First-principles data

| Compound | Symmetry | System | Theory | Remark | Result |
|---|---|---|---|---|---|
| rhombohedral Se4O9 | R-3 | -3% equibiaxial strain in (0001) | HSE06+D3(BJ) | - | calculated lowest direct band-gap energy E_dir 3.689 eV |
| hexagonal SrPtO3 | P63mc | - | DFT (PBEsol) | without LO-TO splitting | highest phonon wavenumber at q = 0 (without LO–TO splitting) 639 cm-1 |
| Cs2Be2Br5Cl | Cm | - | DFT (PBEsol) | - | hole effective mass (harmonic mean over directions) 3.139 mₑ; Hill-averaged shear modulus GH 4.21 GPa; isotropic Young's modulus in the Voigt–Reuss–Hill (VRH) scheme 10.98 GPa; highest Γ-point phonon frequency of the simulation cell 566.0 cm-1; ΔH_mix relative to CsBeCl3 (C2/m) and CsBeBr3 (C2/m) -2.639 meV per atom; Poisson's ratio (Hill) 0.303 |
| tetragonal Au3AgZn2 | P4/mmm | in the Au3AgCu2 lattice | PBEsol+SOC | - | DOS within ~0.2 eV of EF 0.301 states/eV per atom |
| Ra2TlTaO6 | Fm-3m | - | DFT (r2SCAN) | - | calculated band gap Eg 2.6 eV |
| CaCdAl8O14 | C2 | -0.75% uniaxial strain along [010] | DFT (PBEsol) | - | calculated band gap Eg 3.5 eV |
| Fe2Mn5CoAl4 | I4mm | - | r2SCAN+rVV10 | - | cell volume per atom 13 Å^3/atom |
| rhombohedral GaAl6As5P2 | R3m | - | DFT (PBEsol) | - | electron effective mass m* 0.32 mₑ |